Computed values

When scheelite-type RbIO₄ is calculated with r²SCAN, the absolute value of the nuclear quadrupole coupling constant of iodine is 8.16 MHz, the highest I NQR frequency is 2.45 MHz, the main component V_zz of the EFG tensor at O is 18.6 ×10²¹ V/m², the EFG asymmetry (O) is 0.03, the absolute value of the nuclear quadrupole coupling constant of oxygen is 11.5 MHz and the highest O NQR frequency is 3.45 MHz. We ran r²SCAN on Ag2MnAsS4 in I-4 and found that its absolute value of the nuclear quadrupole coupling constant of arsenic is 2.82 MHz, its highest As NQR frequency is 1.41 MHz, its main component V_zz of the EFG tensor at S is 14.2 ×10²¹ V/m², its EFG asymmetry (S) is 0.02, its absolute value of the nuclear quadrupole coupling constant of sulfur is 23.8 MHz and its highest S NQR frequency is 11.9 MHz. When RbIBr4 in C2/c is calculated with r2SCAN+rVV10, the absolute value of the nuclear quadrupole coupling constant of iodine is 2595 MHz and the highest I NQR frequency is 778 MHz. When La₂RuZn₃ in R3̄m is calculated with r²SCAN, the absolute value of the nuclear quadrupole coupling constant of ruthenium is 2.97 MHz, the highest Ru NQR frequency is 0.890 MHz, the main component V_zz of the EFG tensor at Zn is -3.41 ×10²¹ V/m², the EFG asymmetry (Zn) is 0.00, the absolute value of the nuclear quadrupole coupling constant of zinc is 10.1 MHz and the highest Zn NQR frequency is 3.02 MHz. We ran r²SCAN on La₁₂Ni₆Ga in Im3̄ and found that its absolute value of the nuclear quadrupole coupling constant of nickel is 26.8 MHz, its highest Ni NQR frequency is 13.9 MHz and its main component V_zz of the EFG tensor at Ga is 0.00 ×10²¹ V/m². When NaGa(SO4)2 in C2/m is calculated with r²SCAN, the absolute value of the nuclear quadrupole coupling constant of gallium is 8.08 MHz, the highest Ga NQR frequency is 4.37 MHz, the main component V_zz of the EFG tensor at S is -3.30 ×10²¹ V/m², the EFG asymmetry (S) is 0.23, the absolute value of the nuclear quadrupole coupling constant of sulfur is 5.53 MHz and the highest S NQR frequency is 2.79 MHz. When RbMgAsCl₆ in P312 is calculated with r2SCAN+rVV10, the absolute value of the nuclear quadrupole coupling constant of magnesium is 0.196 MHz, the highest Mg NQR frequency is 0.059 MHz, the main component V_zz of the EFG tensor at As is -0.24 ×10²¹ V/m², the EFG asymmetry (As) is 0.00, the absolute value of the nuclear quadrupole coupling constant of arsenic is 1.82 MHz and the highest As NQR frequency is 0.912 MHz. When MgInRhO₄ in P4₁22 is calculated with r²SCAN, the absolute value of the nuclear quadrupole coupling constant of indium is 59.7 MHz, the highest In NQR frequency is 9.81 MHz, the main component V_zz of the EFG tensor at Rh is -0.73 ×10²¹ V/m² and the EFG asymmetry (Rh) is 0.52.